Calculated properties

| Formula | Space group | Functional | Bulk resistivity at room temperature [μΩ cm] | experiment |
|---|---|---|---|---|
| Ni3Sn-type ZrNi3 | - | r2SCAN meta-GGA | 22.0 | - |
| CaAu2 | Imma, orthorhombic | PBEsol + spin-orbit coupling | 12.0 | - |
| Ta3Sn | Pm-3n, cubic | PBEsol + spin-orbit coupling | 180.0 | - |
| skutterudite SrPt4Ge12 | - | PBEsol + spin-orbit coupling | 92.0 | - |
| Co2CrGa | Fm-3m, cubic | DFT (PBEsol) | 50.0 | - |
| A15 W3Si | Pm-3n, cubic | r2SCAN meta-GGA | 14.0 | resistivity = 93 μΩ cm (293 K) |
| CaIr2Si2 | I4/mmm, tetragonal | PBEsol + spin-orbit coupling | 13.0 | - |
| Mg3Ir | P63cm, hexagonal | PBEsol + spin-orbit coupling | 15.0 | - |